Computed values

PET-OMAD-S (machine-learned potential) run on SrIn2 (P63/mmc), -2% uniaxial strain along [1-100] finished: strain energy = 2.160 meV per atom, uniaxial stress (tension positive) = -1.250 GPa
DFT (PBEsol) run on Nb5N6 (P63/mcm), +2.4% uniaxial strain along [11-20] finished: strain energy = 8.132 meV per atom, uniaxial stress (tension positive) = 10.01 GPa
PET-OMat-S (machine-learned potential) run on Fe2CoPd2Ni (Amm2), +1.5% uniaxial strain along [010] finished: strain energy = 0.916 meV per atom, uniaxial stress (tension positive) = 1.528 GPa
PBEsol+U run on tetragonal Ti2AgLaO6 (P4/mmm, tetragonal), +3.6% biaxial strain in the (001) plane, other dimensions held finished: strain energy = 38.65 meV per atom, half-trace of the in-plane stress tensor (compression negative) = 13.22 GPa
DFT (PBEsol) run on tetragonal AlTa (P4/mmm, tetragonal), +1% uniaxial strain along [001] finished: strain energy = 0.823 meV per atom, uniaxial stress (tension positive) = 1.875 GPa
rigid-ion Morse (force field) run on MgZrO3 (Cm), -3.6% biaxial strain in the (001) plane finished: strain energy = 28.02 meV per atom, half-trace of the in-plane stress tensor (compression negative) = -10.56 GPa
DFT (PBEsol) run on trigonal AlSc2N3 (P-3m1, trigonal), +2% uniaxial strain along [11-20] finished: strain energy = 4.598 meV per atom, uniaxial stress (tension positive) = 7.265 GPa
DFT (PBEsol) run on orthorhombic ZnMg5O6 (Cmmm, orthorhombic), +1% biaxial strain in the (001) plane, other dimensions held finished: strain energy = 1.978 meV per atom, half-trace of the in-plane stress tensor (compression negative) = 3.681 GPa